First-principles data

Within PBEsol, Fe3PtCo4 [P4/mmm] is found to have a net magnetization of 1.91 μB per atom.
FePt6Ag [I4/mmm] was studied in MACE-MPA-0 (machine-learned potential), where its elastic Debye temperature θD equals 275.4 K.